DFT results

ordered MgGeSe1.5Te1.5 [No. 8] | r²SCAN+rVV10 | shortest Se nearest-neighbour distance: 2.553 angstrom | longest Se–X distance (X = first-shell neighbor): 3.410 angstrom